r2SCAN+rVV10 gives ThP(100) on top of Li3As(10-11) a shortest film–substrate distance of 2.51 Å and an interface dipole of 0.88 eV.

r2SCAN+rVV10 predicts that P63/mmc Ru(0001) on P63/m AcCl3(11-20) has a shortest film–substrate distance of 2.45 Å and an interface dipole of 0.76 eV.

r2SCAN+rVV10 gives Im-3m Mo(100) on Pnma SrIn2O4(001) a shortest film–substrate distance of 2.11 Å and an interface dipole of 0.57 eV.

r2SCAN+rVV10 predicts that NiGe(101) on top of Mg2Si(111) has a shortest film–substrate distance of 2.38 Å and an interface dipole of 1.88 eV.

r2SCAN+rVV10 gives Ir4Si5(100) on top of RbSmO2(0001) a shortest film–substrate distance of 3.44 Å and an interface dipole of 3.05 eV.

r2SCAN+rVV10 gives TiSi(001) on top of hexagonal CdS(11-20) a shortest film–substrate distance of 2.27 Å and an interface dipole of -0.40 eV.

r2SCAN+rVV10 predicts that NiSi2(110) on top of SrBi2Ta2O9(100) has a shortest film–substrate distance of 1.65 Å.

r2SCAN+rVV10 predicts that Ag2F(01-11) on top of MgF2(110) has a shortest film–substrate distance of 1.98 Å and an interface dipole of -1.45 eV.